r²SCAN gives LiCuIrO4 [Imma] a formation enthalpy of -1.11 eV atom⁻¹. r²SCAN+rVV10 gives Sr2NbMoO6 [C2/m] (no spin) a formation enthalpy of -2.92 eV atom⁻¹. r²SCAN predicts that double perovskite Ca2ScSbO6 has an elongation of the equilibrium crystal habit of 1.03, a flatness of the crystal's equilibrium form of 1.01, a dominant facet family's share of the equilibrium crystal shape (ECS) area of 23 %, a surface energy weighted by Wulff facet area fractions of 1.462 J/m^2, a formation energy E_f of 5 nm NPs of -2.824 eV atom⁻¹ and a Wulff crystal sphericity of 0.93. r²SCAN predicts that magnesium chromate (MgCrO4) [I41/a] has a computed band-gap energy of 1.65 eV. r²SCAN+rVV10 predicts that Cu15Mg8Ge8NbTe32 [I-4] has a formation enthalpy of -0.28 eV atom⁻¹. r²SCAN+rVV10 predicts that an ordered CdSe0.2S0.8(101) slab [I-4m2] has a surface energy of 0.63 J/m^2. r²SCAN gives Cu3NiO6 [P2/m] a net magnetic moment μ of 0.00 μB per atom. r²SCAN gives an α-Fe6Ga5(021) slab a vacuum work function of 4.46 eV. r²SCAN+rVV10 gives BaTeF6 [Fdd2] a crystal density of 5.04 g/cc, a decomposition energy ΔE_d (compound minus competing phases) of 0 meV per atom and an atomization energy per atom of 4.32 eV atom⁻¹. r²SCANh predicts that ordered ZnGa1.875Al0.125GeN4 [I-4] has a formation enthalpy of -0.54 eV atom⁻¹. r²SCAN predicts that the (10-1) surface of ZnAl10O16 [Cm] has a surface energy of 1.40 J/m^2. r²SCAN+rVV10 predicts that YUTe6 [Amm2] has a formation enthalpy of -0.95 eV atom⁻¹.